[HSE06 hybrid DFT] β-Ga2O3 (C2/m), F on O's site next to S on O's site: binding energy (positive if they attract) (F_O(+1) + S_O(+2) → F_O–S_O(+3)) = -0.50 eV, binding energy (positive if they attract) (F_O(+1) + S_O(0) → F_O–S_O(+1)) = 0.11 eV
[HSE06 hybrid DFT] aluminum nitride AlN, zirconium-carbon pair (ZrAl–CN) (remark: C_N–Zr_Al(+4) may not be converged): binding energy (positive if they attract) (C_N(+3) + Zr_Al(+1) → C_N–Zr_Al(+4)) = -0.58 eV
[r2SCAN meta-GGA] A-La2O3, vacancy-nitrogen pair (VLa–NO) (remark: the host may rearrange around N_O(+3); N_O(+3) may not be converged; the host may rearrange around v_La(-1)): binding energy (positive if they attract) (N_O(+3) + v_La(-1) → N_O–v_La(+2)) = 4.75 eV
[PBE0] hafnium oxide HfO2 (Pca2_1, No. 29), vacancy-scandium pair (VO–ScHf): binding energy (positive if they attract) (Sc_Hf(0) + v_O(+2) → Sc_Hf–v_O(+2)) = 0.50 eV, binding energy (positive if they attract) (Sc_Hf(-1) + v_O(+2) → Sc_Hf–v_O(+1)) = 0.82 eV, binding energy (positive if they attract) (Sc_Hf(-1) + v_O(+1) → Sc_Hf–v_O(0)) = 0.47 eV, binding energy (positive if they attract) (Sc_Hf(-1) + v_O(0) → Sc_Hf–v_O(-1)) = 0.03 eV, binding energy (positive if they attract) (Sc_Hf(-1) + v_O(-2) → Sc_Hf–v_O(-3)) = -0.23 eV
[HSE06 hybrid DFT] tetragonal SnO, vacancy-indium pair (VSn–InSn): binding energy (positive if they attract) (Fermi level at the valence band's top) = 0.27 eV, binding energy (positive if they attract) (Fermi level at mid-gap) = -0.29 eV, binding energy (positive if they attract) (Fermi level at the conduction band's bottom) = -0.29 eV, binding energy (positive if they attract) (between neutral defects) = 0.27 eV
[PBE0] zinc oxide ZnO, silicon-aluminum pair (SiZn–AlZn): binding energy (positive if they attract) (Al_Zn(+1) + Si_Zn(+2) → Al_Zn–Si_Zn(+3)) = -1.16 eV
[HSE06 hybrid DFT] α-quartz SiO2 (P3221), Mg on Si's site next to interstitial F (remark: Mg_Si–F_i(+1) can rearrange into a lower defect; the host may rearrange around Mg_Si–F_i(+1); Mg_Si–F_i can rearrange into a lower defect; the host may rearrange around Mg_Si(+1); a lower state of Mg_Si(+1) may be missing; F_i can rearrange into a lower defect): binding energy (positive if they attract) (Mg_Si(+1) + F_i(0) → Mg_Si–F_i(+1)) = 1.62 eV
[HSE06 hybrid DFT] alpha-Al2O3, chlorine-carbon pair (ClO–CAl) (remark: C_Al–Cl_O can rearrange into a lower defect): binding energy (positive if they attract) (C_Al(+1) + Cl_O(+1) → C_Al–Cl_O(+2)) = 0.83 eV, binding energy (positive if they attract) (C_Al(0) + Cl_O(+1) → C_Al–Cl_O(+1)) = 1.49 eV, binding energy (positive if they attract) (C_Al(-1) + Cl_O(+1) → C_Al–Cl_O(0)) = 1.81 eV
[HSE06 hybrid DFT] copper oxide Cu2O (Pn-3m, No. 224), vacancy-chlorine pair (VCu–ClO) (remark: the host may rearrange around Cl_O(-1)): binding energy (positive if they attract) (Fermi level at the conduction band's bottom) = 0.58 eV
[PBE0] hafnium zirconium oxide HfZrO4 (Pc, No. 7), silicon-aluminum pair (SiHf–AlHf), compositionally ordered alloy (remark: some electrons of Al_Hf–Si_Hf(-3) may be the host's own; some electrons of Si_Hf(-2) may be the host's own): binding energy (positive if they attract) (Al_Hf(-1) + Si_Hf(-2) → Al_Hf–Si_Hf(-3)) = 0.53 eV
[HSE06 hybrid DFT] bixbyite In2O3 (Ia-3, No. 206), fluorine-fluorine pair (F(i)–F(i)) (remark: F_i–F_i(0) can rearrange into a lower defect; F_i–F_i can rearrange into a lower defect; F_i can rearrange into a lower defect): binding energy (positive if they attract) (between neutral defects) = 0.12 eV
[r2SCAN meta-GGA] gallium arsenide GaAs, vacancy-boron pair (VAs–BGa) (remark: B_Ga–v_As can rearrange into a lower defect; v_As can rearrange into a lower defect): binding energy (positive if they attract) (B_Ga(0) + v_As(+3) → B_Ga–v_As(+3)) = 0.25 eV, binding energy (positive if they attract) (B_Ga(0) + v_As(+1) → B_Ga–v_As(+1)) = 0.17 eV
[HSE06 hybrid DFT] diamond cubic Si (Fd-3m), Ge on Si's site next to Te on Si's site: binding energy (positive if they attract) (Ge_Si(0) + Te_Si(+2) → Ge_Si–Te_Si(+2)) = 0.07 eV, binding energy (positive if they attract) (Ge_Si(0) + Te_Si(+1) → Ge_Si–Te_Si(+1)) = 0.05 eV, binding energy (positive if they attract) (Ge_Si(0) + Te_Si(0) → Ge_Si–Te_Si(0)) = 0.04 eV
[r2SCAN meta-GGA] monoclinic ZrO2 (P21/c), Mg on Zr's site next to Mg on Zr's site: binding energy (positive if they attract) (Mg_Zr(-2) + Mg_Zr(0) → Mg_Zr–Mg_Zr(-2)) = 0.57 eV, binding energy (positive if they attract) (Mg_Zr(-2) + Mg_Zr(-2) → Mg_Zr–Mg_Zr(-4)) = -0.60 eV
[HSE06 hybrid DFT] h-BN (P63/mmc), Al on B's site next to B on N's site: binding energy (positive if they attract) (Al_B(0) + B_N(0) → Al_B–B_N(0)) = 0.71 eV, binding energy (positive if they attract) (Al_B(0) + B_N(-1) → Al_B–B_N(-1)) = 0.62 eV, binding energy (positive if they attract) (Al_B(0) + B_N(-2) → Al_B–B_N(-2)) = 0.54 eV
[HSE06 hybrid DFT] 4H-SiC (P6_3mc, No. 186), hydrogen-scandium pair (H(i)–Sc(Si)): binding energy (positive if they attract) (Sc_Si(-1) + H_i(+1) → Sc_Si–H_i(0)) = 1.83 eV, binding energy (positive if they attract) (Sc_Si(-1) + H_i(-1) → Sc_Si–H_i(-2)) = 0.15 eV
[HSE06 hybrid DFT] α-CaF2, vacancy-sodium pair (VCa–NaCa) (remark: the host may rearrange around Na_Ca–v_Ca(0); the host may rearrange around v_Ca(+1); a lower state of v_Ca(+1) may be missing): binding energy (positive if they attract) (Fermi level at the host's own trapped hole's level) = -0.02 eV
[r2SCAN meta-GGA] cubic Y2O3, zirconium-germanium pair (ZrY–GeY) (remark: some electrons of Ge_Y(-2) may be the host's own): binding energy (positive if they attract) (Ge_Y(-2) + Zr_Y(0) → Ge_Y–Zr_Y(-2)) = 0.91 eV
[r2SCAN meta-GGA] gallium nitride GaN, gallium-magnesium pair (Ga(i)–Mg(Ga)) (remark: Mg_Ga–Ga_i(+2) has rearranged away from the named sites): binding energy (positive if they attract) (Mg_Ga(-1) + Ga_i(+3) → Mg_Ga–Ga_i(+2)) = 3.90 eV